First-principles data

Compound & Case & Theory & Remark & Result \\
\hline
α-cristobalite SiO2(101) at a surface fluorine density of 4.9 nm⁻² & ligand transfer F* + SiCl(CH3)3 → Cl* + SiF(CH3)3, which hands Cl to a top Si atom (originally bonded to 3 O and 1 F), surface unit cell of 1.63 nm² & ωB97M-V//r²SCAN+rVV10 & not checked against measurements & ΔE_ads before reaction (negative if bound) -0.47 eV; ΔE_rxn (separated reactants → separated products) 0.12 eV; final-state energy before desorption, relative to the separated reactants -0.22 eV; desorption energy of the gaseous reaction product 0.34 eV \\
Si(110) surface with all other surface sites capped by H & reaction SiH4(g) → SiH3* + H* (dissociative adsorption) at two top atoms that surface each other across a trough (bare Si and bare Si), surface cell area 1.25 nm² & rev-vdW-DF2//r²SCAN+rVV10 & not checked against measurements & adsorption energy of the reactant before it reacts (negative values mean binding) -0.18 eV; energy of the product relative to the separated reactants -2.34 eV \\
Si0.5Ge0.5 (001) 2x1, clean, fully strained to Si, in-plane strain −2.0% & reaction PH3(g) → PH2* + H* (dissociative adsorption) at the two atoms of one dimer (bare Si and bare Si), surface cell area 2.36 nm² & rev-vdW-DF2//r²SCAN+rVV10 & not checked against measurements; one random arrangement of the alloy & adsorption energy of the reactant before it reacts (negative values mean binding) -1.18 eV; energy of the product relative to the separated reactants -2.01 eV \\
β-phase Si3N4(0001) with mixed surface termination, 6.0 NH2 plus 6.0 NH per nm² & etch step (*N)2(*NH)Si(NH2) + HF(g) → (*N)(*NH)SiF(NH2) + *NH (HF breaking the Si-N back bond (to *N)), surface unit cell of 1.50 nm² & rev-vdW-DF2//r²SCAN+rVV10 & not checked against measurements & ΔE_ads before reaction (negative if bound) -0.73 eV \\
clean Al(111) & etch step HCl(g) → Cl (on 1 Al) + H (on 3 Al) (HCl breaking its H-Cl bond), surface unit cell of 1.10 nm² & RPBE//r²SCAN+rVV10 & not checked against measurements & ΔE_ads before reaction (negative if bound) 0.00 eV; E(product) − E(separated reactants) -0.67 eV \\
HfO2(-111) (monoclinic, fluorinated surface, 18.3 F/nm²) & ligand transfer F* + AlCl(CH3)2 → Cl* + AlF(CH3)2, which hands Cl to a top Hf atom (originally bonded to 5 F and 3 O; already with 1 Cl in place of as many F), surface unit cell of 1.31 nm² & HSE06-D3(BJ)//r²SCAN+rVV10 & not checked against measurements; the starting surface has a lower form; the surface is metastable, as it has a lower form & ΔE_ads before reaction (negative if bound) -1.53 eV; final-state energy before desorption, relative to the separated reactants -0.91 eV \\